According to r2SCAN meta-GGA, Ti2Nb2S7 (P3m1) has a density of 3.89 g cm⁻³, a decomposition energy (negative if stable) of 95 meV atom⁻¹, an E_coh per atom of 5.26 eV atom⁻¹ and an electronic DOS g(EF) of 0.56 per eV per atom.
At the r2SCAN meta-GGA level, Re6SiB2 (Pbcn, orthorhombic) shows a shear elastic modulus of 118 GPa and an elastic modulus (E) of 321 GPa.
At the G0W0@HSE06 level, Sr2(HF2)F5 (P-3m1, trigonal) (start: HSE06) shows a min. Eg^dir (G0W0, HSE06 start) of 7.69 eV and a difference between the lowest direct and fundamental band gaps (E_dir − Eg) from G₀W₀ on top of HSE06 of 0.04 eV.
According to r2SCAN meta-GGA, lutetium manganese copper carbide (Lu10Mn12CuC18) (I-43m, cubic) has a ΔHf of -0.34 eV atom⁻¹.